Simulation summary

According to HSE06 on r2SCAN geometries, a Zn atom (bonded to 5 O; 2.83 Å from the defect) at interstitial H (charge +1; as a hydroxyl; nearest metals In at 2.6 Å, Zn at 2.6 Å, Ga at 2.7 Å, In at 2.8 Å and Zn at 2.8 Å) in amorphous InGaZnO4 of low density (5.24 g/cm³) (remark: such values missed their lab check; a learned potential made the glass) has a ⁶⁷Zn C_Q of 22.5 MHz.